compound  symmetry  method  remark  enthalpy of mixing ΔH_mix from the P21/c end members TaNO and NbNO [meV atom⁻¹]
TaNb3N4O4  P1  r²SCAN+D3(BJ)-ATM  doubtful: it includes the strain energy of another functional's geometry  0.282